DFT results

Calculations on the triclinic Nb-Ru-Ir compound Nb4Ru5Ir (100) surface in P-1 (8.9-Å-thick slab) with hybrid DFT (HSE06) (remark: doubtful: it includes the strain energy of another functional's geometry) yield a surface energy of 2.55 J/m2.

Calculations on the hexagonal tantalum molybdenum silicide TaMoSi (10-10) surface in P-62m (11.9-Å-thick slab) with r2SCAN+SOC (remark: doubtful: it includes the strain energy of another functional's geometry) yield a surface energy of 2.90 J/m2.

Calculations on the tetragonal Pt-Pd compound PtPd3 (100) surface in I4/mmm (3.9-Å-thick slab) with EAM (force field) yield a surface energy of 1.87 J/m2.

With DFT (PBEsol), we obtain for the monoclinic Ag1 As1 Pb1 S3 (001) surface in P2_1/c (3.6-Å-thick slab) a surface energy of 0.22 J/m2.